DFT results

compound & system & method & mean length of its Si-Si bonds to the surface (before the kick) [Å] & Si-Cl bond length within the group (before the kick) [Å] & net Bader (AIM) charge on the group in the pre-recoil state [e] \\
\hline
Si(111), with one Cl on each top Si atom & recoil ejection of SiCl from the surface, kick 25° from the outward normal at a random open azimuth to the group SiCl as a whole, which has 3 Si-Si bonds to the surface and whose Si lies 2.06 Å below the highest atom, 1.15 nm² cell at 0 K & r2SCAN meta-GGA & 2.35 & 2.06 & 0.04 \\